Computed values

r2SCAN+rVV10 predicts that the I-42m copper zinc germanium selenide (103)/P6₃/mmc potassium phosphide (10-10) interface has an interfacial work of separation of 1.19 J/m^2, a minimum distance across the interface d_min of 2.22 angstrom and an interface dipole Δ of 2.54 eV.
r2SCAN+rVV10 gives the Pm-3m TmMg(100)/Fm-3m platinum(100) interface an interfacial work of separation of 5.36 J/m^2, a minimum distance across the interface d_min of 2.47 angstrom and a junction contact potential of -2.69 eV.
r2SCAN+rVV10 predicts that the I4/m Nb₄N₅(001)/Pm-3n trivanadium silicide (100) interface has an interfacial work of separation of 3.66 J/m^2, a minimum distance across the interface d_min of 1.98 angstrom and a junction contact potential of -0.716 eV.
r2SCAN+rVV10 gives Pnma SrSnO3(010) on Fm-3m LiH(100) an interfacial work of separation of 1.52 J/m^2, a minimum distance across the interface d_min of 1.93 angstrom and an interface dipole Δ of 0.716 eV.
r2SCAN+rVV10 predicts that the P2₁3 PtAl(110)/Pm-3m LuPd(110) interface has an interfacial work of separation of 3.31 J/m^2, a minimum distance across the interface d_min of 2.42 angstrom and a junction contact potential of 1.22 eV.
r2SCAN+rVV10 gives the Fm-3m lead sulfide (100)/P3₁21 barium zincate (01-12) interface an interfacial work of separation of 0.969 J/m^2, a minimum distance across the interface d_min of 2.20 angstrom and an interface dipole Δ of 0.268 eV.
r2SCAN+rVV10 gives P63mc ZnS(10-10) [4H polytype] on P-3m1 ZrS2(0001) an interfacial work of separation of 0.294 J/m^2, a minimum distance across the interface d_min of 2.56 angstrom and an interface dipole Δ of 0.506 eV.
r2SCAN+rVV10 predicts that the P4/nmm lanthanum oxyfluoride (101)/I4₁/amd calcium chromate (100) interface has an interfacial work of separation of 0.672 J/m^2, a minimum distance across the interface d_min of 2.25 angstrom and an interface dipole Δ of -0.537 eV.
r2SCAN+rVV10 gives the Pnma gadolinium aluminate (001)/Cc dicopper tin trisulfide (010) interface an interfacial work of separation of 1.39 J/m^2, a minimum distance across the interface d_min of 2.06 angstrom and an interface dipole Δ of -1.45 eV.
r2SCAN+rVV10 gives K(110) on Ti-ended Ti3SiC2(0001) (312 MAX structure) an interfacial work of separation of 1.10 J/m^2, a work of adhesion (capped at twice the metal surface energy) of 0.265 J/m^2, a contact angle of 0 degrees and an interfacial distance of 3.35 angstrom.
r2SCAN+rVV10 gives the Fm-3m nickel disilicide (110)/F-43m cadmium telluride (110) interface (remark: this method failed a lab check: work of separation) an interfacial work of separation of 0.629 J/m^2.
r2SCAN+rVV10 predicts that the Cmcm yttrium monosilicide (010)/F-43m TaRuSb(110) interface (remark: this method failed a lab check: work of separation) has an interfacial work of separation of 2.29 J/m^2.
r2SCAN+rVV10 gives the P4/mmm titanium aluminide (101)/Pna2₁ zinc germanium nitride (010) interface (remark: this method failed a lab check: work of separation) an interfacial work of separation of 3.06 J/m^2.
r2SCAN+rVV10 predicts that P6/mmm ZrB2(10-11) on R-3m BaTiF6(01-12) (remark: this method failed a lab check: work of separation) has an interfacial work of separation of 0.714 J/m^2.
r2SCAN+rVV10 predicts that P21/m HfSe3(001) on Pnma LaAsTe(001) has an interfacial work of separation of 0.655 J/m^2, a minimum distance across the interface d_min of 3.09 angstrom and an interface dipole Δ of 1.14 eV.
r2SCAN+rVV10 predicts that the Fddd titanium disilicide (010)/I-4 trinickel phosphide (101) interface has an interfacial work of separation of 3.87 J/m^2, a minimum distance across the interface d_min of 2.20 angstrom and a junction contact potential of -0.657 eV.